With GGA-PBEsol, we obtain for Mg3As2 (Pn-3m) (+1.6% biaxial strain in the (001) plane) a calculated smallest direct gap of 0.540 eV. When unstrained Mg3As2 (cubic, Ia-3) is measured, the band gap is 2.6 eV.
Calculations on MoWO6 (P4mm) with GGA-PBE yield a volume of 14.4 Å³ per atom.
Calculations on a freestanding sheet of MoSe2 with PBE0@PBE yield an electron affinity of 3.05 eV.
With GGA-PBE, we obtain for breithauptite (NiSb) (P6_3/mmc) a formation energy of -0.21 eV per atom. Measurements on it find a formation enthalpy of -66.2 kJ/mol (γ).
With TPSS, we obtain for MoVB4 (P-6m2) (remark: doubtful: it includes the strain energy of another functional's geometry) a formation energy of -0.55 eV per atom.
Calculations on Al2GaInO6 (Cm) (ε_[100] = -3%, uniaxial) with HSE06@PBE yield a calculated band gap of 3.92 eV.
Calculations on CuCo (P-6m2) with WC yield a magnetic moment of 0.78 μB per atom.
With MACE-MPA-0 (machine-learned potential), we obtain for AlGaAsSb (R3m) an elastic constant C44 of 24.04 GPa, a Poisson's ratio (Hill average) of 0.288, a Vickers hardness (empirical estimate) of 4.222 GPa, a longitudinal speed of sound in a polycrystal of 4.507 km/s, a transverse speed of sound in a polycrystal of 2.461 km/s and an elastic Debye temperature of 274.5 K.
With GGA-PBEsol, we obtain for InLiTe2 (P3m1) a formation energy of -0.51 eV per atom.
With SevenNet-l3i5 (machine-learned potential), we obtain for AuPtEu2 (Fm-3m) a volume of 25.2 Å³ per atom.
With PET-OMat-S (machine-learned potential), we obtain for Mg3Cd3S5Se (P3m1) (remark: without LO-TO splitting) a highest zone-center phonon of 369 cm⁻¹.
Calculations on InScN2 (R-3m) with GW (G₀W₀@PBE) yield a calculated band gap of 2.65 eV.
Calculations on chalcopyrite BeGeP2 (ε_[001] = +1.5%, uniaxial) with PET-OMat-S (machine-learned potential) (remark: without LO-TO splitting) yield a highest zone-center phonon of 594 cm⁻¹.
Calculations on SnAgKF6 (F-43m) with PET-MAD-S 1.6 (machine-learned potential) yield a lowest optical phonon at the zone centre (negative if imaginary) of -77.28 cm⁻¹.
Calculations on cubic BP (ε_[111] = -0.5%, uniaxial) with GGA-PBEsol yield a lattice constant a of 4.514 Å, a density of 3.017 g/cm³, a mean distance to the nearest neighbour of 1.950 Å, a shortest distance from P to its first shell of neighbours of 1.950 Å, a longest distance from P to its first shell of neighbours of 1.956 Å and a mean transverse strain of 0.049 %. When unstrained BP (cubic, F-43m) is measured, a = 4.53 Å. When unstrained BP (sphalerite, F-43m) is measured, the density is 2.9 g/cm³ (low-temperature form).
Calculations on ScAlN2 (R-3m) (R-3m order with 38% unlike pairs) with GGA-PBEsol yield a formation energy of -1.66 eV per atom.